- La$_{2}$CI$_{2}$ in R$\bar{3}$m, no. 166: rev-vdW-DF2 volumetric mass density 5.80 g/cm^3, decomposition energy ΔE$_{d}$ (compound minus competing phases) 169 meV atom⁻¹
- K$_{2}$Mn$_{3}$V$_{2}$O$_{9}$ in P$\bar{3}$m1, no. 164: r2SCAN+U volumetric mass density 3.45 g/cm^3, decomposition energy ΔE$_{d}$ (compound minus competing phases) 95 meV atom⁻¹